First-principles data

Q: What does rev-vdW-DF2 give for the TS for B penetration into the Al/Rh-terminated RhAl(110) surface (1.3 B atoms per nm², between the lowest-energy surface and subsurface (depth ≤ 2.15 Å) sites) (remark: run without spin, though it may be magnetic)?
A: The height of B above the clean surface's top atoms is 0.24 Å, the distance from B to the nearest Rh is 2.00 Å, the distance from B to the nearest Al is 2.01 Å and the Bader charge of B is -0.93 e.

Q: What does LAK on r2SCAN geometries give for a Ga atom (bonded to 4 O and 1 H; to 4 O without the defect; 1.84 Å from the defect) at an O vacancy holding one H (charge -1; as H on metal; the missing O was bonded to 1 Ga and 3 Zn; nearest metals Ga at 1.6 Å, Zn at 1.8 Å, Zn at 2.1 Å, Zn at 2.7 Å and Ga at 3.2 Å) in amorphous gallium zinc oxide with an atomic Ga:Zn ratio of 1:5 (remark: such values missed their lab check; a learned potential made the glass; metals trap two of the electrons, and in HSE06 such forms are almost never as stable as charge +1)?
A: The quadrupole coupling C_Q of ⁷¹Ga is -6.1 MHz.

Task: estimate the r2SCAN ΔSCF on r2SCAN+rVV10 geometries result for a surface Zn atom (bonded to 3 O, and to O of the adsorbate; 1.3 Å below the adsorbate-free surface's top heavy atom) beside adsorbed atomic O on hydroxylated w-ZnO(0001) with a bridging OH coverage of 5.6 nm⁻² (adsorbed at an areal density of 0.92/nm²) (remark: the slab has an unscreened polarization field; a bond of the surface opens).
Answer: final-state (screening) part of the Zn 2p3/2 shift (relative to the substrate's own line) 0.20 eV

Task: estimate the TASK result for a •As≡Ga2Al dangling bond with an added H, near the Al2O3/GaAs(001) interface with As termination (1.0 Å into GaAs from its As-terminated (001) underside, which forms interface 2 with Al2O3) (remark: one site in one model; one charge is only metastable; a lower structure may be missing; a nearby site is lower; a lower state of another sort isn't counted; the same calculation in HSE06 missed its lab check).
Answer: transition level above valence band of GaAs (+1/0) -0.84 eV